Computed values

According to B2GP-PLYP-D3(BJ)//ωB97X-D3(BJ), the gas-phase DEA pathway of VO(NH2) with VO⁻ as the ionic fragment and NH2 as the neutral fragment (remark: not checked against measurements; spin-contaminated) has a thermochemical onset at 0 K of 2.33 eV. According to r2SCAN+rVV10, the reaction Hf(NMe2)4 → Hf(NMe2)3* + NMe2* (Hf(NMe2)4 = tetrakis(dimethylamido)hafnium) at a full inhibitor layer of 3-hexyne (bound by hexyne → C6H9* + ½ H2; 2.7 per nm²) on clean (111) facet of Cu (in-plane cell area 1.48 nm²) (remark: not checked against measurements) has an E(adsorbed products) − E(separated reactants) of 1.00 eV. At the transition-state theory on optB88-vdW//r2SCAN+rVV10 level, the reaction InCp → C5H4In* + H* (by C-H scission, on the surface's metal atoms; InCp = (cyclopentadienyl)indium) on clean TiN(100) (1.16 nm² periodic slab, gas held at 10 Pa) (remark: r2SCAN+rVV10 missed its lab check on sticking probabilities; assumes that the H is carried off; its electronic state is in doubt; with estimated vibrations) shows a log10 of the net turnover frequency in s⁻¹ at 150 °C, neglecting competing reactions of -9.9, a log10 of the net turnover frequency in s⁻¹ at 250 °C, neglecting competing reactions of -7.9, a log10 of the net turnover frequency in s⁻¹ at 350 °C, neglecting competing reactions of -6.6 and a log10 of the net turnover frequency in s⁻¹ at 450 °C, neglecting competing reactions of -5.6. According to r2SCAN+rVV10, a free-standing (0001) film of 8 cation layers cut from α (corundum, R-3c) Al2O3 (indexed on a 4.8 × 4.8 × 13.0 Å cell, with 2 HF taken up on each face per 20 Å² cell) (remark: not checked against measurements; sensitive to the arrangement of H) has a mean bond length of F bound to 1 cation (at the face with the lower vacuum level) of 1.73 Å, a mean Bader charge of F bound to 1 cation (at the face with the lower vacuum level) of -0.84 e, an average M–F_3c bond length at the lower-vacuum-level surface of 1.99 angstrom, an average net charge from Bader partitioning for fluorine bonded to 3 cations at the surface with the lower vacuum energy level of -0.91 e, an average M–O_3c bond length at the lower-vacuum-level surface of 1.81 angstrom and an average net charge from Bader partitioning for oxygen bonded to 3 cations at the surface with the lower vacuum energy level of -1.65 e. At the DD-RSH-CAM level, interstitial O in CaF2 (space group Fm-3m) (remark: a lower state may be missing; the carriers may be the host's own; a charge may not be stable; the host's gap may be too wide; this method missed its lab check) shows a transition level ε(+2/+1) measured from the VBM of 3.14 eV, a transition level ε(+2/+1) measured down from the CBM of 10.20 eV, a transition level ε(+1/0) measured from the VBM of 3.98 eV and a transition level ε(+1/0) measured down from the CBM of 9.37 eV. According to PBE0-D3(BJ)//ωB97X-D3(BJ), the gas-phase silylation Ti(N(CH3)2)3Cp + Si2H6 → Ti(N(CH3)2)2(SiH3)Cp + SiH3N(CH3)2 (remark: not checked against measurements) has an enthalpy of reaction at 298 K of 9.4 kJ mol⁻¹. According to PBEsol on r2SCAN+rVV10 geometries, a shorted capacitor of polar (Pca21) Hf0.5Zr0.5O2 (001) between O-ended IrO2(100) electrodes (8 cation planes thick, ordered alloy, rutile IrO2 strained to fit the film, abrupt single-domain model, polarization counted from cubic fluorite, polarized from bottom to top, with one O vacancy in the outermost layer at the bottom interface, one per 79 Å², neutral cell) (remark: not checked against measurements; includes a change in the film far from the defect; the film became distorted at an interface) has an uncorrected E_vac relative to O2 at 0 K of 2.47 eV. At the HSE06 on r2SCAN+rVV10 geometries level, Zn and Nb co-doped wurtzite GaN (4.17% and 2.08% of cation sites, respectively) (0 GPa, one Ga45Zn2NbN48 quasirandom supercell, lowest of the unconstrained ferroelectric switching paths found, 48 formula units) (remark: not checked against measurements) shows a ferroelectric switching energy barrier of 106.6 meV per formula unit. At the transition-state theory on r2SCAN+rVV10 level, MoCl5 adsorbed on a full inhibitor layer of diethyl sulfide (bound by Et2S → C2H5S* + C2H5*; 2.6 per nm²) on clean (110) facet of Mo (1.54 nm² periodic slab, gas held at 10 Pa) (remark: not checked against measurements; the inhibitors move aside, over an unknown barrier; with estimated vibrations) shows a log10 of the equilibrium fractional coverage of the molecular (non-dissociated) precursor state at 400 °C, ignoring its reactions of 0.0. At the r2SCAN+rVV10 level, a surface Ga atom (bonded to 3 As; 0.8 Å below the surface's top heavy atom; one of 3 alike) of clean In0.5Ga0.5As(110) (remark: the alloy is an ordered stand-in) shows a length of the shortest gallium–arsenic bond of 2.42 angstrom and a d_max(Ga–As) of 2.43 angstrom. At the optB88-vdW//rev-vdW-DF2 level, the CH adlayer on the Si-terminated C54 TiSi2(111) surface (slab cell with a surface area of 1.36 nm²) (remark: not checked against measurements; the surface itself rearranges) shows an E_f per adsorbate at 5.1 nm⁻² (average, referenced to CH4(g) and H2(g)) of 1.10 eV, an E_f per adsorbate at 8.8 nm⁻² (average, referenced to CH4(g) and H2(g)) of 1.29 eV, an E_f per adsorbate at 11.0 nm⁻² (average, referenced to CH4(g) and H2(g)) of 1.36 eV and an E_f per adsorbate at 11.7 nm⁻² (average, referenced to CH4(g) and H2(g)) of 1.46 eV. At the r2SCAN+rVV10 on rev-vdW-DF2 geometries level, an ordered monolayer of the carboxylic acid C13H26O2 (R-COOH → RCOO* + H*, R = dodecyl, H* on a surface anion) on bare monoclinic HfO2(-111) (2.29 molecules per nm², 1 per cell) (remark: this kind of calculation missed its lab check; such changes were mostly too negative) shows a ΔΦ (vacuum level shift, no band bending) of -1.47 eV.